Calculated properties

formula & space group & system & functional & remark & result & experiment \\
\hline
GaInAsBi & P3m1 & (11-20) surface, 8.7 Å thick film & PET-OMat-S (machine-learned potential) & - & surface energy per unit area 0.30 J/m² & - \\
β-germanium nitride & P6$_3$/m & (0001) surface, 4.6 Å thick film & r2SCAN & - & ionization potential 6.31 eV & - \\
Al$_2$InGa$_3$Sb$_6$ & P31m & (10-10) surface, 6.6 Å thick film & PW91 & doubtful: it includes the strain energy of another functional's geometry & surface energy per unit area 0.46 J/m² & - \\
B1 barium sulfide & - & (110) surface, 20.2 Å thick film & GLLB-SC & - & theoretical band gap 3.99 eV & bulk BaS (rock salt, Fm-3m): band gap = 3.8 eV \\
CaHfO2F2 & R3m & neutral F vacancy (7-fold site), 24-atom cell & PBEsol & - & mean outward NN displacement Δr around the defect -0.218 Å; largest displacement of a host atom 0.603 Å & - \\
AuGaS$_2$ & R3m & 2D form, 4-layer & revPBE+D3(BJ) & - & density of electronic states g(E) within roughly 0.2 eV on either side of the Fermi level 0.233 states/eV per atom & - \\
WMoCuAl$_5$ & P4/mmm & point defect $\mathrm{Pt_{Cu}}$, site fraction 1/4 & PBE & - & substitution energy E$_{sub}$ -0.07 eV & - \\
W$_3$MoSe$_6$Te$_2$ & Pm & - & GW (G0W0 from PBE) & - & theoretical band gap 1.11 eV & - \\
FeSi-type osmium monosilicide & - & - & PBE & - & unit cell dimension a 4.793 Å & a = 4.729 Å (cubic FeSi type, 300 K) \\
germanium (Ge) & Ia-3 & (110) surface, slab thickness 7.5 Å, H-passivated & PW91 & - & CBM depth below vacuum 3.97 eV & - \\
SnSi3Ge4 & Amm2 & Al substituting for Sn, under -2% of biaxial strain in the (001) plane, 1 in 4 & LDA & - & substitution energy E$_{sub}$ 0.05 eV & - \\
rhombohedral SbI3 & R-3 & sheet, 3 layers & PBE+D3(BJ) & - & cleavage energy 0.22 J/m² & - \\
InGaAlAs$_3$ & P3m1 & (11-20) surface, 10.4 Å thick film & SCAN & - & ionization potential 5.24 eV & - \\
Nb$_2$WMo$_2$ & R-3m & - & PBEsol & - & enthalpy of formation -0.09 eV atom⁻¹ & - \\
Nb$_3$Mo$_4$ & C2/m & (001) surface, 14.2 Å thick film & r²SCAN+rVV10 & - & WF 3.70 eV & - \\
Sc$_2$InAl$_2$N$_5$ & R-3m & - & AM05 & doubtful: it includes the strain energy of another functional's geometry & enthalpy of formation -1.13 eV atom⁻¹ & - \\